Simulation summary

diamond-cubic germanium, substitutional As, charge state +1, free-carrier scattering neglected, defect concentration 1 × 10²⁰ cm⁻³ by PBEsol (partly with r²SCAN force constants) + T-matrix and Boltzmann transport (remark: the same calculation in r2SCAN missed its lab check on dopants that give free carriers; the host's gap nearly or wholly closes in this functional) → κL (300 K, defect mass perturbation only) 49.9 W/m·K, LTC at room temperature with the defect modelled solely by changes in interatomic force constants 48.0 W/m·K
a Ge dangling bond (backed by two Ge and one O) near the interface of Al2O3 on Ge(001), 0.9 Å into the Ge from interface 1, the upper (001) face of Ge against Al2O3, total charge +1, reaction: Ge-H + H in a bond of the channel → bare Ge + H2 by r2SCAN (remark: one path at one site in one model; not checked against measurements) → EIS − [E(DB⁰) + E(H₂, gas) + E(h⁺ at Ge VBM)] 0.79 eV, ETS − [E(DB⁰) + E(H₂, gas) + E(h⁺ at Ge VBM)] 1.69 eV
the product complex of the gas-phase reaction Zr(N(CH3)2)4 + SiH3NHSiH3 → Zr(N(SiH3)2)(N(CH3)2)3 + HN(CH3)2, singlet; second reactant: a molecular model of an imide bridge; surface modeled: silicon nitride by ωB97M-V//ωB97X-D3(BJ) (remark: not checked against measurements) → ΔH(298 K) relative to separated reactants -103.7 kJ mol⁻¹
F_O defect in amorphous InGaZnO₄ with a low mass density of 5.24 g cm⁻³, where the host O had one 1.82 Å bond to Ga and two bonds to In of 2.15 and 2.19 Å by HISS (remark: a learned potential made the glass; not checked against measurements; one site in one model) → O vacancy filling energy relative to ½F₂ (q = 0 empty, q = +1 filled, EF at the CBM, negative if exothermic) -4.94 eV, O vacancy filling energy relative to ½F₂ (q = +2 empty, q = +1 filled, EF at the CBM, negative if exothermic) -6.31 eV
gas-phase dissociation ScCl2(OiPr) → ScCl(OiPr) + Cl by ωB97M-V//ωB97X-D3(BJ) (remark: not checked against measurements) → 0 K bond dissociation energy 5.24 eV
monoclinic P21/c HfO₂ with 6.25% cation-site Y doping and 1.56% of O sites vacant for charge compensation, epitaxially strained to the (001) plane of the polar phase at +2% biaxial strain, in its own lowest-energy orientation, single Hf₃₀Y₂O₆₃ SQS by r²SCAN+rVV10 (remark: not checked against measurements) → average clamped static dielectric constant 17.1, strain-clamped static permittivity along the film normal, with both the long axis and the twofold axis in the plane of the film 19.3, orientationally averaged ε∞ 4.50, lowest principal low-frequency permittivity at constant strain, electronic plus ionic 14.5, middle principal static relative permittivity at fixed strain 17.4, highest principal component of the static clamped-strain permittivity 19.4
MgIr3Si7 [R-3c], r2SCAN structure by PBEsol + Boltzmann transport with a constant mean free path (remark: the same calculation in r2SCAN missed its lab check) → initial slope dρ_H/dB of the ordinary Hall resistivity for B ∥ a at 295 K (negative if electron-like) 6.58 ×10⁻¹⁰ m³/C, ordinary Hall coefficient R0 in the low-field limit (T = 295 K, H ∥ c, negative for electrons) 9.21 ×10⁻¹⁰ m³/C, ordinary RH at 295 K (low-field limit, directional average, negative if electron-like) 7.46 ×10⁻¹⁰ m³/C
additional Ca atom in organosilicate glass (SiCOH) with a 25% fraction of CH₂ bridging groups, total charge +2, sample mean over the set of cells by r2SCAN (remark: the glass is a bond-switching model) → Bader charge of Ca at the transition state of migration 1.71 e, total magnetization at the diffusion saddle point 0 μ_B, NN distance of Ca (migration transition state, TS) 2.27 angstrom, strain energy of the glass at the transition state of migration 1.70 eV
Ag [Fm-3m], Cd on Ag's site at the top of the slip by 1/6[11-2] on (111) by r2SCAN (remark: not checked against measurements) → ΔE_seg (site adjacent to the fault plane, nearest position, negative = segregation favored) -0.017 eV, change in fault energy per 1% of sites, estimated for a dilute random solid solution -0.2 mJ/m²
monoclinic hafnium dioxide, Zr incorporated on the Hf sublattice by HSE06 (remark: this charge state isn't settled) → shortest Zr–O bond length, q = +2 2.04 angstrom, magnitude of the Zr displacement from its lattice site for defect charge +2 0.20 angstrom, shortest Zr–O bond length, q = 0 2.04 angstrom, magnitude of the Zr displacement from its lattice site for defect charge 0 0.01 angstrom, shortest Zr–O bond length, q = -1 2.10 angstrom, magnitude of the Zr displacement from its lattice site for defect charge -1 0.08 angstrom
amorphous HfF₄ model, reaction Hf(acac)3* + F* + Hacac(g) → Hf(acac)4* + HF(g) at a top Hf atom (originally bonded to 6 F), periodic surface cell, 1.39 nm² in area by HSE06-D3(BJ)//r²SCAN+rVV10 (remark: not checked against measurements; a state may be metastable; crowded by its periodic images; includes a rearrangement of the surface; one site of one small amorphous model) → energy of reaction for ligand uptake 0.66 eV
step MoCl₄* + B* → MoCl₃* + BCl* on Mo(110) with a preadsorbed B coverage of 23.2 nm⁻², slab area 1.12 × 10⁻¹⁴ cm² per cell by r²SCAN+rVV10//rev-vdW-DF2 (remark: the same calculation in rev-vdW-DF2 missed its lab check on clean surfaces' barriers; an adsorbed state may be short-lived; the barrier may be too high, as the path starts above the reactants' lowest state) → ETS − EIS, with the reactants adsorbed separately as the initial state 1.23 eV
wurtzite Al₀.₆₇Sc₀.₃₃N alloyed with Ga at 16.7% of the cation sites, (0001) film with εxx = εyy = +3% in the film plane, one Al₂₄Sc₁₆Ga₈N₄₈ SQS supercell, all dipoles reversed together via the layered hexagonal structure by r²SCAN+rVV10 → c-axis spontaneous polarization, half the polarization change on switching 90.9 μC/cm2, mean anion displacement between the two polarization states, relative to the cations 0.857 angstrom, effective charge per anion over the polarization reversal path -3.15 e
OH-terminated amorphous SiO₂ (4.1 OH nm⁻²), reaction O-H* + HfCp(NMe2)3 → O-Hf(C5H5)(NMe2)2* + HNMe2 (HfCp(NMe2)3 = (cyclopentadienyl)tris(dimethylamido)hafnium) at a full inhibitor layer of 2,2,6,6-tetramethyl-3,5-heptanedione (enol) (bound by Hthd + OH* → C11H19O2* + H2O; 1.4 per nm²), 1.45 nm² of surface per supercell by rev-vdW-DF2//r²SCAN+rVV10 (remark: not checked against measurements; one patch of a glass that a learned potential made; the reference layer relaxed to a lower form; the slab has a lower form) → apparent activation energy relative to the separated reactants 0.59 eV, reaction barrier from the adsorbed state 1.38 eV, inhibitor-induced shift in transition-state energy (inhibited minus uninhibited surface, each at its best site) 2.05 eV, ΔEr for forming the adsorbed products from the non-interacting reactants 0.38 eV, ΔE, separated reactants → separated products -0.05 eV
tetragonal P42/nmc ZrO₂ with Ba substituting 3.12% of the cation sites and charge-compensating vacancies on 1.56% of the O sites, epitaxially strained to the (111) plane of the polar phase at +1% biaxial strain, in its own lowest-energy orientation, single Zr₃₁BaO₆₃ SQS by HSE06 on r²SCAN+rVV10 geometries (remark: the same calculation in r2SCAN+rVV10 missed its lab check; the tetragonal cell is distorted, and is tetragonal only on average) → energy relative to the polar orthorhombic Pca2_1 film 17.9 meV per formula unit
bare, flat fcc Ir(332) surface, (1×1) surface cell by r2SCAN → outermost interlayer spacing change (+ expansion, − contraction) -11.6 %
gaseous TaO2F, name: fluorodioxotantalum by ωB97X-D3(BJ) → center–ligand internuclear distance R(Ta–O) 1.727 angstrom, Ta-F internuclear distance 1.903 angstrom, angle F-Ta-O 112 °, angle subtended at Ta by two O atoms 108 °
La-doped HfO₂/SiO₂ bilayer on the Si(001) substrate, mean line of the regular Si atoms inside the amorphous SiO2 on the channel's upper face in a stack by PBEsol ΔSCF on HSE06 geometries (remark: one small model of the interface; includes this model's interface dipole) → silicon 2p photoelectron binding energy Eb below the Si valence-band top, calibrated to one experimental reference line 103.09 eV
wurtzite ZnO [P63mc], Bi on Zn's site, charge +1, no free-carrier scattering, 1e20 defects/cm³ by r²SCAN + T-matrix and Boltzmann transport (remark: this method missed its lab check on dopants that give free carriers; the defect's scattering is probably a little low) → mode-averaged phonon-defect scattering rate at ν = 1.5 THz 290 ns⁻¹, mode-averaged phonon-defect scattering rate at ν = 2 THz 64 ns⁻¹, mode-averaged phonon-defect scattering rate at ν = 3 THz 53 ns⁻¹, mode-averaged phonon-defect scattering rate at ν = 4 THz 46 ns⁻¹
hexagonal MoP (molybdenum phosphide) [P6̄m2, no. 187], freestanding (101̄0) thin film (t = 1.12 nm), [12̄10] transport at 300 K, 8 atomic planes, top and bottom surfaces differ, upper one terminated by P by r2SCAN (remark: not checked against measurements) → ballistic conductance normalised to width 8.01 G₀/nm, Sharvin conductance per unit area 0.553 ×10¹⁵ S/m², area-normalized ballistic conductance relative to bulk 0.923, conductivity normalised by its bulk value at the same constant τ 0.527
interstitial H in a stack of amorphous HfO₂ between TiN(001) electrodes with 5.2 extra O per nm², site 9.9 Å from the electrode's outer plane (interface 1, in a-HfO₂), 8.6×10¹³ /cm² by LAK (remark: one site in one model) → defect charge state in electronic equilibrium with the electrode 1 e, number of electrons transferred from the defect to the electrode (Bader) 0.36, qB(H), the net Bader charge 0.63 e
lone Mn atom on a free-standing graphene membrane with a divacancy, 4 of its perimeter carbon atoms being replaced by N by RPBE on r²SCAN+rVV10 geometries (remark: the same calculation in r2SCAN+rVV10 missed its lab check) → −ΔE_ads at the most stable site, relative to the free atom 5.72 eV, energy relative to an adatom on the pristine sheet at its deepest site -5.96 eV
silicon-doped InAs (F-43m) with a dopant concentration of 5.6×10²⁰ atoms/cm³ (3.12% of the arsenic replaced), regular array of uncharged dopant atoms, r2SCAN+rVV10-optimized cell of the undoped host, spin-orbit effects omitted by LAK on r²SCAN geometries (remark: not checked against measurements) → M_rms·V_cell for dopant scattering of holes (q = 0.52 Å⁻¹, states 0.24 eV from Ev) 72 eV Å³
tetragonal NbAs (niobium arsenide) [I4₁md, no. 109], freestanding (100) thin film (t = 0.69 nm), 4 atomic planes, ordered array of 2.4 H adatoms per nm² on the upper surface, at 300 K, current flow in the [001] direction by r2SCAN (remark: not checked against measurements; a slightly lower magnetic state may exist; for the clean film: a slightly lower magnetic state may exist) → G_bal/G_bal,clean along the same crystal direction 0.990
Ir(CH₂CHCH₂)(CO)₂* → Ir(CO)₂* + CH₂CHCH₂* reaction on silicon-terminated IrSi(011) (axes b < a < c) by harmonic transition-state theory on RPBE//rev-vdW-DF2 → log10 of the rate constant of the forward reaction in s⁻¹ at 200 °C 13.0, log10 of the rate constant of the forward reaction in s⁻¹ at 300 °C 13.1, log10 of the rate constant of the forward reaction in s⁻¹ at 400 °C 13.1, log10 kb (s⁻¹ per site, unit coverages) at 300 °C 5.0
Mo on Se's site beside a vacancy of Se across the layer in free-standing monolayer 2H-MoSe2 by rev-vdW-DF2 (remark: its spin or shape changed in this method; such values missed their lab check) → double acceptor level (-/2-) above Ev 2.08 eV, double acceptor level (-/2-) below Ec -0.59 eV, ε(-1/-2) vs. vacuum -3.45 eV
gas-phase dissociative electron attachment e⁻ + Ta(NtBu)Br3 → Ta(NtBu)Br2⁻ + Br by B2GP-PLYP-D3(BJ)//ωB97X-D3(BJ) (remark: not checked against measurements; a ground state's spin is unsure) → thermodynamic threshold (T = 0 K) 3.01 eV
H_i in a-In-Ga-Zn-O (In:Ga:Zn = 1:3:6) by r2SCAN (remark: a learned potential made the glass; not checked against measurements; the RPA puts such levels lower in energy; some of its traps are shallow in r2SCAN, and may ionise in a larger cell) → standard deviation of the (+1/-1) charge transition level over sites 0.19 eV, spread (1σ) of the +1/-1 defect transition level over sites, once any downhill hop has occurred in each charge state 0.19 eV
dissociation of adsorbed AlH(CH₃)₂Cl into AlH(CH₃)₂* and Cl* on Al-terminated θ-CuAl₂(001) by rev-vdW-DF2 → stretched Al-Cl bond length in the TS geometry (bond breaking) 4.25 angstrom, rigid-slab imaginary frequency at the first-order saddle point, given as a positive number 53 cm-1, Q_ads^TS (Bader, net) -1.16 e, ZPE(TS) − ZPE(reactant state) -0.01 eV
decomposition of adsorbed Ti(HI)NI₃ to adsorbed TiNI₃ and adsorbed HI on N/Ti-terminated TiN(100) by harmonic transition-state theory on RPBE//rev-vdW-DF2 (remark: no saddle was found on the path) → log10 of the rate constant of the forward reaction in s⁻¹ at 200 °C 13.0, log10 of the rate constant of the forward reaction in s⁻¹ at 300 °C 13.1, log10 of the rate constant of the forward reaction in s⁻¹ at 400 °C 13.1, log10 kb (s⁻¹ per site, unit coverages) at 300 °C 13.0
the gas-phase dissociative electron attachment e⁻ + SeBr3 → SeBr2 + Br⁻ by B2GP-PLYP-D3(BJ)//ωB97X-D3(BJ) (remark: not checked against measurements) → thermodynamic threshold (T = 0 K) -2.52 eV
reaction Ru(tmm)(CO)* → Ru(tmm)* + CO* on Ru/Si-terminated CsCl-type RuSi(110), tmm: trimethylenemethane by rev-vdW-DF2 (remark: this method missed its lab check) → intrinsic activation energy of the surface step, from the adsorbed reactant 0.53 eV